Simulation summary

Sr2Ni2Cu (R-3m) / r²SCAN+rVV10 / small-sphere absorption in water over the 400–700 nm range 32 μm²/μm³ / small-sphere absorption in water over the 700–1350 nm range 11 μm²/μm³
Rh2AgB (R3m) / r2SCAN / small-sphere absorption in water over the 400–700 nm range 22 μm²/μm³ / small-sphere absorption in water over the 700–1350 nm range 5.2 μm²/μm³
Pd5Te (C2/m) / r2SCAN / small-sphere absorption in water over the 400–700 nm range 19 μm²/μm³ / small-sphere absorption in water over the 700–1350 nm range 4.7 μm²/μm³
CaCu2Si (P63/mmc) / r2SCAN / small-sphere absorption in water over the 400–700 nm range 27 μm²/μm³ / small-sphere absorption in water over the 700–1350 nm range 5.3 μm²/μm³
NbW5 (Cmmm) / r2SCAN / small-sphere absorption in water over the 400–700 nm range 11 μm²/μm³ / small-sphere absorption in water over the 700–1350 nm range 4.3 μm²/μm³
Sc2GeSe (R-3m) / r2SCAN / small-sphere absorption in water over the 400–700 nm range 16 μm²/μm³ / small-sphere absorption in water over the 700–1350 nm range 5.3 μm²/μm³
Sc2TiAl (P4/mmm) / r2SCAN / small-sphere absorption in water over the 400–700 nm range 19 μm²/μm³ / small-sphere absorption in water over the 700–1350 nm range 4.6 μm²/μm³
Sc7Ir2S2 (Imm2) / r2SCAN / small-sphere absorption in water over the 400–700 nm range 17 μm²/μm³ / small-sphere absorption in water over the 700–1350 nm range 6.2 μm²/μm³
Mo3Al2Ge4 (C2) / r2SCAN / small-sphere absorption in water over the 400–700 nm range 7.5 μm²/μm³ / small-sphere absorption in water over the 700–1350 nm range 2.3 μm²/μm³
La2Pt3AuGe4 (P-4m2) / r2SCAN / small-sphere absorption in water over the 400–700 nm range 20 μm²/μm³ / small-sphere absorption in water over the 700–1350 nm range 7.4 μm²/μm³
BaCa2Ga2 (I4/mmm) / r2SCAN / small-sphere absorption in water over the 400–700 nm range 27 μm²/μm³ / small-sphere absorption in water over the 700–1350 nm range 8.3 μm²/μm³
LaCu3Al2 (Cmcm) / r2SCAN / small-sphere absorption in water over the 400–700 nm range 16 μm²/μm³ / small-sphere absorption in water over the 700–1350 nm range 5.6 μm²/μm³
Ca5CuAg2 (Pbam) / r2SCAN / small-sphere absorption in water over the 400–700 nm range 55 μm²/μm³ / small-sphere absorption in water over the 700–1350 nm range 4.6 μm²/μm³
Sn4SbP2 (R-3m) / r²SCAN+rVV10 / small-sphere absorption in water over the 400–700 nm range 7.0 μm²/μm³ / small-sphere absorption in water over the 700–1350 nm range 1.7 μm²/μm³
UNi2P2 (I4/mmm) / r2SCAN / small-sphere absorption in water over the 400–700 nm range 17 μm²/μm³ / small-sphere absorption in water over the 700–1350 nm range 4.6 μm²/μm³
RuPdGa2 (P4/mmm) / r2SCAN / small-sphere absorption in water over the 400–700 nm range 17 μm²/μm³ / small-sphere absorption in water over the 700–1350 nm range 6.2 μm²/μm³
La2Ni4Ge3Si (P-4m2) / r2SCAN / small-sphere absorption in water over the 400–700 nm range 19 μm²/μm³ / small-sphere absorption in water over the 700–1350 nm range 7.8 μm²/μm³
InTaSe2 (P-6m2) / r2SCAN / small-sphere absorption in water over the 400–700 nm range 18 μm²/μm³ / small-sphere absorption in water over the 700–1350 nm range 9.6 μm²/μm³
Sr2ZnGe3 (P63/mmc) / r2SCAN / small-sphere absorption in water over the 400–700 nm range 11 μm²/μm³ / small-sphere absorption in water over the 700–1350 nm range 2.2 μm²/μm³
ScMgHfAg (P4mm) / r2SCAN / small-sphere absorption in water over the 400–700 nm range 17 μm²/μm³ / small-sphere absorption in water over the 700–1350 nm range 4.2 μm²/μm³
Rh3Pd2Ga3 (Immm) / r2SCAN / small-sphere absorption in water over the 400–700 nm range 19 μm²/μm³ / small-sphere absorption in water over the 700–1350 nm range 4.9 μm²/μm³
ScRh6P4 (P-6) / r2SCAN / small-sphere absorption in water over the 400–700 nm range 11 μm²/μm³ / small-sphere absorption in water over the 700–1350 nm range 4.3 μm²/μm³
La4Co3Al16 (P4/mmm) / r2SCAN / small-sphere absorption in water over the 400–700 nm range 10 μm²/μm³ / small-sphere absorption in water over the 700–1350 nm range 4.1 μm²/μm³
Mn5SiC (Cmcm) / r2SCAN / small-sphere absorption in water over the 400–700 nm range 13 μm²/μm³ / small-sphere absorption in water over the 700–1350 nm range 4.5 μm²/μm³